Calculated properties

single W adatom on α-cristobalite SiO2(101) with 2.4 OSiMe3 and 2.4 OH per nm², before reaction with the surface
functional: rev-vdW-DF2
remark: the same calculation in r2SCAN+rVV10 missed its lab check; may include a change of the surface itself; an atom lies within the surface; rests on an intact structure that is metastable against reacting with the surface
energy released on adsorbing a free atom from vacuum (positive if exothermic): 0.48 eV

reaction 1/2 [Cu(Me-amd)]2(g) + 1/4 O3(g) → Cu(s) + 3/4 HMe-amd(g) + 1/4 CH3NC(CH3)NCO(g) + 1/4 O2(g), HMe-amd: N,N'-dimethylacetamidine, Me-amd: N,N'-dimethylacetamidinate
functional: ωB97M(2) with measured sublimation enthalpies
remark: the same calculation in ωB97M-V missed its lab check
change in enthalpy on reaction, ΔH, at 298 K: -0.90 eV

Ni_5 cluster on β-Si₃N₄(101̄0) with 4.5 NH₂ and 4.5 NH groups per nm², lowest-lying isomer found, unreacted with the support
functional: rev-vdW-DF2
remark: the same calculation in r2SCAN+rVV10 missed its lab check; an atom lies within the surface; rests on an intact structure that is metastable against reacting with the surface
formation energy per metal atom (reference: bulk metal): 1.72 eV
reaction energy for dissociation into adsorbed fragments of 3 and 2 atoms: 2.46 eV

reaction SiH4* → SiH3* + H* on Si-terminated MnP-type RhSi(011) (axes b < a < c) precovered with 4.4 PF3 per nm², surface cell area 1.58 nm²
functional: harmonic transition-state theory on r2SCAN+rVV10//rev-vdW-DF2
remark: the same calculation in rev-vdW-DF2 missed its lab check on clean surfaces' barriers; any barrier to entering the layer is left out; no saddle was found on the path
decadic logarithm of the reactive sticking coefficient at 300 °C in the absence of blocking by the layer: -0.1

slab model of the orthorhombic Pca21 Hf₀.₅Zr₀.₅O₂ (101) surface (free-standing, 8 cation layers), polarization along c, alternating Hf/Zr cation planes, biaxially strained by -3%, bare surfaces
functional: r2SCAN on r2SCAN+rVV10 geometries
remark: not checked against measurements; it may have no barrier to the lower form; only metastable
vacuum level on the side the polarization points toward minus that on the opposite side: -2.50 eV

the aqueous cleavage of the Si-Ge bond of Si(GeH3)2(OH)-GeH3 (a cluster model of SiGe) by acid hydrolysis with H3O⁺, 3 further explicit waters, etchant at 1 mol/L, direct path with no adduct
functional: ωB97M-V/SMD//B3LYP-D4
remark: this method missed its lab check; probably too high, as the hydronium must stay beside the bond
electronic complexation energy (reactant complex minus separated reactants): -39.0 kJ/mol
electronic energy of the first transition state relative to the separated reactants (Si-O forms, Si-Ge breaks and H transfer): 67.4 kJ/mol
electronic energy of the intermediate (bond cleaved, new group on the center) relative to the separated reactants: 64.0 kJ/mol
electronic energy ΔE of the second TS (transfer of 3 H) measured from the separated reactants: 69.2 kJ/mol
electronic energy of the exit-channel complex relative to the separated-reactant asymptote: -92.0 kJ/mol

tetragonal ZrO₂, La replacing Zr (LaZr), each chemical potential set to the energy per atom of the pure element
functional: hybrid DFT (HSE06)
remark: a hybrid suits this metal reservoir poorly; not checked against measurements
defect formation energy of the +1 charge state for EF at the valence band edge: 1.49 eV

atomic N adsorbate on the Si termination of NbSi₂(101̄2) after preadsorption of Cl to an areal density of 3.9 atoms/nm², surface cell area 1.53 nm²
functional: optB88-vdW//rev-vdW-DF2
remark: the same calculation in rev-vdW-DF2 missed its lab check on clean surfaces; the surface itself rearranges
change in E_ads with respect to the pristine surface (positive = less strongly bound): -0.09 eV

w-AlN, Sc–vacancy defect pair (ScAl–VN), charge -2, spin 1/2, about C1 symmetry, nucleus: Sc with 3 N at 2.13 to 2.18 Å, part of the defect and with the most spin
functional: PBEsol on HSE06 geometries
net unpaired spin inside the atomic Voronoi polyhedron: 0.329 electrons

Ru(CH2CHCHCH2)(PhEt) adsorbed on Ru(10-15) precovered with 1.2 PhEt per nm², 1.69 nm² cell, PhEt: ethylbenzene
functional: r2SCAN+rVV10//rev-vdW-DF2
remark: the same calculation in rev-vdW-DF2 missed its lab check on clean surfaces; an adsorbate's ring lies on the surface, and has nearly left its metal
adsorption energy ΔE_ads (exothermic negative): -5.47 eV
change in E_ads with respect to the pristine surface (positive = less strongly bound): -0.39 eV

GeSi3 (P-4m2), Cd on Si's site, an ordered alloy, on the 2g site with 2 Si + 2 Ge neighbours at a mean 2.38 Å
functional: DD-RSH-CAM
remark: a charge may not be stable; may be too deep; this method missed its lab check
transition level ε(-/2-) measured down from the CBM: 0.10 eV

hydroxylated m-HfO₂(001) at a bridging OH coverage of 7.6 nm⁻², Ta atom (in C12H29N3Ta; bonded to 3 N, and to 3 O of the surface) of the adsorbed product of the step O-H* + Ta(NtBu)(NEt2)3 → O-Ta(NtBu)(NEt2)2* + HNEt2, surface concentration Γ = 0.95 nm⁻²
functional: HSE06 ΔSCF on r2SCAN+rVV10 geometries
remark: not checked against measurements; the product may have lower forms; less sure for a transition metal in a compound
core-level Ta 4f7/2 binding-energy shift (relative to Ta bonded to 4 N in gaseous Ta(NtBu)(NEt2)3): 0.48 eV